* Cs2PdBr4 (P4/mmm), (111) surface plane: r2SCAN+rVV10 ionization energy 5.87 eV
* BeW2S7 (C2), (001) surface plane: r2SCAN+rVV10 ionization energy 6.70 eV
* Ba2CuO2Br (R-3m), (10-14) surface plane: r2SCAN+rVV10 ionization energy 3.60 eV
* BiZnO2Cl (P21/m), (001) surface: r2SCAN+D4 ionization energy 6.84 eV
* orthorhombic FeSe2, (101) surface plane, non-spin-polarized: r2SCAN+rVV10 ionization energy 4.99 eV
* Bi2NF3 (P-4m2), (112) surface plane: r2SCAN+rVV10 ionization energy 4.84 eV
* Ce2N2Te (P-3m1), (01-11) surface: r2SCAN+rVV10 ionization energy 4.49 eV
* GaSbO4 (Cmmm), (100) surface plane: r2SCAN+rVV10 ionization energy 8.12 eV
* ThNF (P4/nmm), (102) surface: r2SCAN+D4 ionization energy 4.90 eV
* delafossite CuRhO2 (R-3m), (01-12) surface plane: r2SCAN meta-GGA ionization energy 4.79 eV
* CoIrCl6 (C2/c), (11-1) surface plane, non-spin-polarized: r2SCAN+rVV10 ionization energy 7.02 eV
* AcSBr (R-3m), (0001) surface: r2SCAN+rVV10 ionization energy 6.50 eV
* RbNbO3 (P-1), (100) surface plane: r2SCAN+rVV10 ionization energy 4.18 eV
* WMo2S6 (Cmcm), (001) surface plane: r2SCAN+rVV10 ionization energy 5.67 eV
* Li2Si2O5 (Ccc2), (010) surface plane: r2SCAN+rVV10 ionization energy 6.61 eV
* Ge3O5F2 (Immm), (001) surface plane: r2SCAN+rVV10 ionization energy 9.75 eV
* cubic antiperovskite Sr3AsN, (110) surface plane: r2SCAN+rVV10 ionization energy 1.80 eV
* PbHfO4 (P-421m), (110) surface plane: r2SCAN+rVV10 ionization energy 7.37 eV
* AlAsO4 (I41md), (100) surface plane: r2SCAN+rVV10 ionization energy 8.15 eV
* Li3Te2 (P4/nmm), (201) surface: r2SCAN meta-GGA ionization energy 4.51 eV
* ScB6S4 (R-3), (10-11) surface: r2SCAN meta-GGA ionization energy 5.64 eV
* CaYCuCl6 (C2), (001) surface plane: r2SCAN+rVV10 ionization energy 6.03 eV
* KTaN2 (P4/nmm), (001) surface plane: r2SCAN+rVV10 ionization energy 3.00 eV
* TlScTe2 (R-3m), (0001) surface plane: r2SCAN+rVV10 ionization energy 3.58 eV